crystal; space group; system; functional; remark; result
wurtzite-stannite Cu2ZnSnS4; -; substitutional Hg on the Zn site, 1 of 4 replaced; vdW-DF2; doubtful: it includes the strain energy of another functional's geometry; substitutional energy 1.92 eV
MgY8S4; C2/m, #12; -; DFT-LDA; -; N(E) within ~0.4 eV of EF 0.792 states/eV per atom
Pd5AuAl6; P2/m, #10; -; r²SCAN; -; N(E) within ~0.4 eV of EF 0.260 states/eV per atom
zircon-type LuVO4; I41/amd, #141; substitutional Ag on the Lu site, 1 of 6 replaced; r²SCAN; -; "unit-cell parameter a 6.999 Å; c lattice constant 6.259 Å; average nearest-neighbor distance at the 8-coordinate dopant site 2.407 Å; atomic volume change ΔΩ/Ω0 0.208 %"
MgYPt2 (110); Fm-3m, #225; 7.0 Å thick film; mBEEF; doubtful: it includes the strain energy of another functional's geometry; E_surf 1.08 J/m2
Pt2PTe3; P-3m1, #164; -; HSE; -; N(E) within ~0.4 eV of EF 0.247 states/eV per atom
ZrNbB2; Amm2; neutral Nb-on-Zr antisite, 28-atom cell, from the pure elements; MACE-MPA-0 (machine-learned potential); -; formation enthalpy -0.18 eV
Sc5Co; C2/m; -; GGA-PBEsol; -; mean atomic volume 20.6 A^3/atom